Simulation summary

We ran DFT-PBEsol on rhombohedral NaRhS2 [R-3m] and found that its PBEsol orientation-averaged coefficient of linear thermal expansion α at 300 K in the full quasiharmonic approximation is 15.0 ppm/°C and its proportion of the positive thermal expansion contribution cancelled by negative-Grüneisen phonons at 300 K in PBEsol is 1 %.

We ran DFT-PBEsol on orthorhombic ScRe3OsSi2 [Amm2] and found that its PBEsol orientation-averaged coefficient of linear thermal expansion α at 300 K in the full quasiharmonic approximation is 5.7 ppm/°C and its PBEsol thermal expansion mode cancellation ratio −α_neg/α_pos at 300 K is 0.0 %.

When rhombohedral Rh4Pt2Al7 [R-3m] is calculated with DFT-PBEsol, the PBEsol orientation-averaged coefficient of linear thermal expansion α at 300 K in the full quasiharmonic approximation is 9.5 ppm/°C and the PBEsol thermal expansion mode cancellation ratio −α_neg/α_pos at 300 K is 0.0 %.

Experiment gives LiF (Fm-3m) a linear thermal expansion coefficient of 36 10⁻⁶/K. When LiF is calculated with PBEsol, fully quasi-harmonic, the PBEsol orientation-averaged coefficient of linear thermal expansion α at 300 K in the full quasiharmonic approximation is 46.6 ppm/°C.

When orthorhombic Yb2NiCu [Amm2] is calculated with PBEsol, fully quasi-harmonic, the PBEsol orientation-averaged coefficient of linear thermal expansion α at 300 K in the full quasiharmonic approximation is 13.1 ppm/°C.

When HfTiB4 [P6/mmm] is calculated with DFT-PBEsol, the PBEsol orientation-averaged coefficient of linear thermal expansion α at 300 K in the full quasiharmonic approximation is 5.0 ppm/°C and the PBEsol thermal expansion mode cancellation ratio −α_neg/α_pos at 300 K is 0.0 %.

When BaCaCl4 [C2/c] is calculated with PBEsol, fully quasi-harmonic, the PBEsol orientation-averaged coefficient of linear thermal expansion α at 300 K in the full quasiharmonic approximation is 22.4 ppm/°C.

We ran DFT-PBEsol on Li5Te2Br [P3m1] and found that its PBEsol orientation-averaged coefficient of linear thermal expansion α at 300 K in the full quasiharmonic approximation is 29.8 ppm/°C and its PBEsol thermal expansion mode cancellation ratio −α_neg/α_pos at 300 K is 4 %.

We ran DFT-PBEsol on tetragonal Th2Ir2In [P4/mbm] and found that its PBEsol orientation-averaged coefficient of linear thermal expansion α at 300 K in the full quasiharmonic approximation is 10.6 ppm/°C and its PBEsol thermal expansion mode cancellation ratio −α_neg/α_pos at 300 K is 1 %.

We ran DFT-PBEsol on monoclinic PbLu2Se4 [P2/m] and found that its PBEsol orientation-averaged coefficient of linear thermal expansion α at 300 K in the full quasiharmonic approximation is 14.5 ppm/°C and its proportion of the positive thermal expansion contribution cancelled by negative-Grüneisen phonons at 300 K in PBEsol is 0.0 %.

When NiBe3Al2 [Cmcm] is calculated with PBEsol, fully quasi-harmonic, the PBEsol orientation-averaged coefficient of linear thermal expansion α at 300 K in the full quasiharmonic approximation is 13.1 ppm/°C.

When triclinic Zn2Hf5O11F2 [P1] is calculated with DFT-PBEsol, the PBEsol orientation-averaged coefficient of linear thermal expansion α at 300 K in the full quasiharmonic approximation is 8.6 ppm/°C and the proportion of the positive thermal expansion contribution cancelled by negative-Grüneisen phonons at 300 K in PBEsol is 0.0 %.

When LuY2O4Br [Cmcm] is calculated with DFT-PBEsol, the PBEsol orientation-averaged coefficient of linear thermal expansion α at 300 K in the full quasiharmonic approximation is 7.7 ppm/°C and the proportion of the positive thermal expansion contribution cancelled by negative-Grüneisen phonons at 300 K in PBEsol is 4 %.

We ran PBEsol, fully quasi-harmonic on SrSO4 [P6222] and found that its PBEsol orientation-averaged coefficient of linear thermal expansion α at 300 K in the full quasiharmonic approximation is 8.8 ppm/°C.